{"compound": "gas-phase silylation reaction NbF₅ + Si₂H₆ → Nb(SiH₃)F₄ + SiH₃F", "method": "ωB97X-D3(BJ)", "transition-state entropy at 298 K and 1 bar (relative to the separated reactants, singlet path) [J/(mol K)]": -172.7, "zero-point contribution to the transition-state enthalpy (relative to the separated reactants, singlet path) [kJ/mol]": 10.0}
{"compound": "gas-phase ligand-exchange reaction MoF₆ + BCl₃ → MoClF₅ + BCl₂F", "method": "ωB97X-D3(BJ)", "entropy of the singlet transition state for step 2 of 2 relative to the separated reactants at 298 K and 1 bar [J/(mol K)]": -162.8, "ZPE correction to the TS enthalpy relative to the isolated reactants (singlet surface, step 2 of 2) [kJ/mol]": 4.7}
{"compound": "the gas-phase addition MoO2Br2 + NH3 → Mo(NH2O)(OH)Br2", "method": "ωB97X-D3(BJ)", "transition-state entropy at 298 K and 1 bar (relative to the separated reactants, triplet path, step 2 of 2) [J/(mol K)]": -141.8, "zero-point contribution to the transition-state enthalpy (relative to the separated reactants, triplet path, step 2 of 2) [kJ/mol]": 6.1}
{"compound": "gas-phase ligand exchange Cu(hfac)(vtms) + AlH3 → CuH(vtms) + AlH2(hfac)", "system": "hfac: hexafluoroacetylacetonate, vtms: vinyltrimethylsilane, SiC5H12", "method": "ωB97X-D3(BJ)", "entropy of the singlet transition state for step 2 of 2 relative to the separated reactants at 298 K and 1 bar [J/(mol K)]": -173.9, "ZPE correction to the TS enthalpy relative to the isolated reactants (singlet surface, step 2 of 2) [kJ/mol]": 14.3}
{"compound": "the gas-phase silylation Ir(Me-amd)(CO)2 + SiH4 → Ir(SiH3)(CO)2 + HMe-amd", "system": "HMe-amd: N,N'-dimethylacetamidine, Me-amd: N,N'-dimethylacetamidinate", "method": "ωB97X-D3(BJ)", "entropy of the singlet transition state for step 1 of 2 relative to the separated reactants at 298 K and 1 bar [J/(mol K)]": -149.5, "ZPE correction to the TS enthalpy relative to the isolated reactants (singlet surface, step 1 of 2) [kJ/mol]": 4.0}
{"compound": "the gas-phase ligand exchange Ga(CH3)3 + TiCl4 → Ga(CH3)2Cl + Ti(CH3)Cl3", "method": "ωB97X-D3(BJ)", "entropy of the singlet transition state for step 1 of 2 relative to the separated reactants at 298 K and 1 bar [J/(mol K)]": -197.0, "ZPE correction to the TS enthalpy relative to the isolated reactants (singlet surface, step 1 of 2) [kJ/mol]": 9.0}
{"compound": "the gas-phase protolysis IrF6 + N2H4 → Ir(NH2NH)F5 + HF", "method": "ωB97X-D3(BJ)", "remark": "spin-contaminated", "transition-state entropy at 298 K and 1 bar (relative to the separated reactants, doublet path, step 1 of 2) [J/(mol K)]": -135.3, "zero-point contribution to the transition-state enthalpy (relative to the separated reactants, doublet path, step 1 of 2) [kJ/mol]": -7.8}
{"compound": "gas-phase ligand-exchange reaction BCl₃ + AlH(CH₃)₂ → BHCl₂ + Al(CH₃)₂Cl", "method": "ωB97X-D3(BJ)", "entropy of the singlet transition state for step 2 of 2 relative to the separated reactants at 298 K and 1 bar [J/(mol K)]": -162.0, "ZPE correction to the TS enthalpy relative to the isolated reactants (singlet surface, step 2 of 2) [kJ/mol]": 11.3}
{"compound": "gas-phase ligand exchange SiH2Cl2 + Al(N(CH3)2)3 → SiHCl2N(CH3)2 + AlH(N(CH3)2)2", "method": "ωB97X-D3(BJ)", "entropy of the singlet transition state for step 2 of 2 relative to the separated reactants at 298 K and 1 bar [J/(mol K)]": -197.2, "ZPE correction to the TS enthalpy relative to the isolated reactants (singlet surface, step 2 of 2) [kJ/mol]": 10.3}
{"compound": "gas-phase reaction Al(CH3CH(CH3)O)(CH3)2 + Si(NH2)4 → Al(CH3)2(NH2) + Si(NH2)3(OCH(CH3)2)", "system": "second reactant: a molecular model of an amino group; surface modeled: silicon nitride", "method": "ωB97X-D3(BJ)", "entropy of the singlet transition state for step 2 of 2 relative to the separated reactants at 298 K and 1 bar [J/(mol K)]": -209.9, "ZPE correction to the TS enthalpy relative to the isolated reactants (singlet surface, step 2 of 2) [kJ/mol]": 6.4}
{"compound": "gas-phase ligand-exchange reaction GaF₃ + BH₃ → GaHF₂ + BH₂F", "method": "ωB97X-D3(BJ)", "entropy of the singlet transition state for step 2 of 2 relative to the separated reactants at 298 K and 1 bar [J/(mol K)]": -134.5, "ZPE correction to the TS enthalpy relative to the isolated reactants (singlet surface, step 2 of 2) [kJ/mol]": 8.5}
{"compound": "gas-phase reaction Ru(C2H5)Cp(CO)2 + SiCl(OSiH3)3 → RuCpCl(CO)2 + Si(OSiH3)3(CH2CH3)", "system": "second reactant: a molecular model of a chloride; surface modeled: silica", "method": "ωB97X-D3(BJ)", "entropy of the singlet transition state for step 1 of 2 relative to the separated reactants at 298 K and 1 bar [J/(mol K)]": -243.8, "ZPE correction to the TS enthalpy relative to the isolated reactants (singlet surface, step 1 of 2) [kJ/mol]": 3.4}
{"compound": "gas-phase ligand-exchange reaction MoF₆ + AlH₃ → MoHF₅ + AlH₂F", "method": "ωB97X-D3(BJ)", "entropy of the singlet transition state for step 2 of 2 relative to the separated reactants at 298 K and 1 bar [J/(mol K)]": -137.9, "ZPE correction to the TS enthalpy relative to the isolated reactants (singlet surface, step 2 of 2) [kJ/mol]": 14.5}
{"compound": "the gas-phase ligand exchange Ru(Me-amd)2(CO)2 + BH3 → RuH(Me-amd)(CO)2 + BH2N(C(CH3)(NCH3))(CH3)", "system": "Me-amd: N,N'-dimethylacetamidinate", "method": "ωB97X-D3(BJ)", "entropy of the singlet transition state for step 1 of 2 relative to the separated reactants at 298 K and 1 bar [J/(mol K)]": -189.1, "ZPE correction to the TS enthalpy relative to the isolated reactants (singlet surface, step 1 of 2) [kJ/mol]": 19.3}
{"compound": "gas-phase ligand exchange Cu(iPr-amd) + Al(CH3)2Cl → CuCl + Al(iPr-amd)(CH3)2", "system": "iPr-amd: N,N'-diisopropylacetamidinate", "method": "ωB97X-D3(BJ)", "entropy of the singlet transition state for step 2 of 2 relative to the separated reactants at 298 K and 1 bar [J/(mol K)]": -220.0, "ZPE correction to the TS enthalpy relative to the isolated reactants (singlet surface, step 2 of 2) [kJ/mol]": 10.6}
{"compound": "the gas-phase reaction SiCl(CH3)3 + Si(NH2)(OSiH3)3 → Si(CH3)3(NHSi(OSiH3)3) + HCl", "system": "second reactant: a molecular model of an amino group on oxide; surface modeled: silicon oxynitride", "method": "ωB97X-D3(BJ)", "entropy of the singlet transition state for step 2 of 2 relative to the separated reactants at 298 K and 1 bar [J/(mol K)]": -211.4, "ZPE correction to the TS enthalpy relative to the isolated reactants (singlet surface, step 2 of 2) [kJ/mol]": -4.7}